## Ba2 Fe1 In1 O6 (P4/mmm, tetragonal)
r²SCAN+U results
occupation n_5p per Ba atom: 5.9
Ba 5p-band center vs. E_F (occupied states): -10.18 eV
occupation n_3d per Fe atom: 5.7
Fe 3d-band center vs. E_F (occupied states): -5.51 eV
occupation n_5s per In atom: 0.5
In 5s-band center vs. E_F (occupied states): -5.31 eV

## Co1 Pd1 Sc1 Zn1 (F-43m, cubic)
r²SCAN results
occupation n_3d per Sc atom: 2.0
Sc 3d-band center vs. E_F (occupied states): -2.20 eV
occupation n_3d per Co atom: 7.9
Co 3d-band center vs. E_F (occupied states): -1.67 eV
occupation n_4d per Pd atom: 9.3
Pd 4d-band center vs. E_F (occupied states): -3.56 eV

## Ag1 O8 Rh1 S2 (C2/m, monoclinic)
r²SCAN results
occupation n_4d per Ag atom: 9.9
occupied Ag 4d band centre relative to the VBM: -1.07 eV
occupation n_4d per Rh atom: 7.3
occupied Rh 4d band centre relative to the VBM: -2.32 eV
occupation n_3p per S atom: 1.2
occupied S 3p band centre relative to the VBM: -7.66 eV

## Ag7 Ca3 Ge4 (C2/m, monoclinic)
r²SCAN results
occupation n_4d per Ag atom: 9.8
Ag 4d-band center vs. E_F (occupied states): -5.03 eV
occupation n_4s per Ge atom: 1.7
Ge 4s-band center vs. E_F (occupied states): -8.47 eV
occupation n_4p per Ge atom: 3.7
Ge 4p-band center vs. E_F (occupied states): -2.45 eV